1. C$_{12}$H$_{18}$N$_{4}$O [P$\bar{1}$]: r2SCAN+rVV10 shifted to the HSE06 gap 589 nm refractive index along an indicatrix axis inclined at 50° to a 1.64, 589 nm refractive index for polarization 24° off the c-axis 1.67, index of refraction at 10° to the b-axis for a wavelength of 589 nm 1.80
2. NaCe$_{2}$Br$_{6}$ [P$\bar{3}$1m]: r2SCAN+U net spin moment 0.3 μB per atom